| Crystal | Symmetry | Functional | Remark | Formation energy [eV per atom] |
|---|---|---|---|---|
| ordered Ag2Te0.5Se2.5 | No. 87 | r²SCAN+D3(BJ) | doubtful: it includes the strain energy of another functional's geometry | -0.1 |